Computed values

Pa2O4Se [R-3m] / r2SCAN shifted to the HSE06 gap+SOC / refractive index for 589 nm light polarised normal to the c axis 3.39 / refractive index along the c axis at 589 nm 3.62
NiCrTeO6 [P-31c] / r2SCAN+U / nickel 3d density of states at the Fermi energy per eV per nickel atom 0.009 / chromium 3d density of states at the Fermi energy per eV per chromium atom 0.14 / tellurium 5s density of states at the Fermi energy per eV per tellurium atom 0.003 / tellurium 5p density of states at the Fermi energy per eV per tellurium atom 0.001 / oxygen 2p density of states at the Fermi energy per eV per oxygen atom 0.033